formula  symmetry  case  theory  remark  result
baddeleyite (zirconium dioxide)  -  substitutional Ga on the Zr site neighboring substitutional F on the O site, charge -1, spin 1/2, on the O site with 3 Zr at a mean 2.09 Å, about C1 symmetry, nucleus: F with 2 Zr at 2.09 to 2.21 Å, part of the defect, 2.43 Å from the atom with the most spin  hybrid DFT (HSE06)  this charge is never the stable one; in a test radical the isotropic part was over 25% off the all-electron value  Fermi contact hyperfine constant for ¹⁹F 453 MHz; anisotropic ¹⁹F hyperfine constant b (A∥ = a + 2b) 32.8 MHz
HfZrO4  Pc  F on O's site next to Y on Hf's site, polar orthorhombic phase, Hf and Zr in alternate (001) planes, charge +1, spin 1/2, on the O site with 2 Hf and 1 Zr at a mean 2.11 Å, about C1 symmetry, nucleus: F with 1 Y at 2.20 Å, 1 Zr at 2.21 Å, 1 Hf at 2.23 Å and 1 O at 2.41 Å, part of the defect, 3.17 Å from the atom with the most spin  DD-PBE0 on HSE06 geometries  a lower, rearranged state exists  Fermi contact hyperfine constant for ¹⁹F -0.88 MHz; anisotropic ¹⁹F hyperfine constant b (A∥ = a + 2b) 1.36 MHz; ∫(ρ↑ − ρ↓) dV over the atom's Voronoi cell -0.001 electrons
theta-aluminum oxide  -  interstitial H neighboring substitutional F on the O site, charge +1, spin 1/2, on the O site with 3 Al at a mean 1.83 Å, about C1 symmetry, nucleus: F with 3 Al at 1.86 to 2.13 Å, part of the defect, 2.19 Å from the atom with the most spin  DD-PBE0 on HSE06 geometries  this charge is never the stable one  Fermi contact hyperfine constant for ¹⁹F 354 MHz; anisotropic ¹⁹F hyperfine constant b (A∥ = a + 2b) 47.1 MHz; ∫(ρ↑ − ρ↓) dV over the atom's Voronoi cell 0.029 electrons
wurtzite gallium(III) nitride  -  interstitial F neighboring substitutional Li on the Ga site, charge -2, spin 1/2, about Cs symmetry, nucleus: F with 1 Li at 1.76 Å, part of the defect, 2.18 Å from the atom with the most spin  r2SCAN on HSE06 geometries  in a test radical the isotropic part was over 25% off the all-electron value  Fermi contact hyperfine constant for ¹⁹F 300 MHz; anisotropic ¹⁹F hyperfine constant b (A∥ = a + 2b) 177 MHz
4H-silicon carbide  P6₃mc  interstitial F neighboring substitutional vanadium on the Si site, 4H polytype, charge -2, spin 1, on the hexagonal site of Si, about Cs symmetry, nucleus: F with 2 Si at 1.86 Å and 1 V at 1.92 Å, part of the defect, 1.92 Å from the atom with the most spin  DD-PBE0 on HSE06 geometries  -  Fermi contact hyperfine constant for ¹⁹F -3.11 MHz; anisotropic ¹⁹F hyperfine constant b (A∥ = a + 2b) 5.94 MHz; ∫(ρ↑ − ρ↓) dV over the atom's Voronoi cell 0.036 electrons
monoclinic hafnia  -  substitutional In on the Hf site neighboring substitutional F on the O site, charge +1, spin 1/2, on the O site with 3 Hf at a mean 2.08 Å, about C1 symmetry, nucleus: F with 2 Hf at 2.13 to 2.15 Å and 1 In at 2.38 Å, part of the defect, 2.8 Å from the atom with the most spin  hybrid DFT (HSE06)  in a test radical the isotropic part was over 25% off the all-electron value  Fermi contact hyperfine constant for ¹⁹F -2.36 MHz; anisotropic ¹⁹F hyperfine constant b (A∥ = a + 2b) 4.07 MHz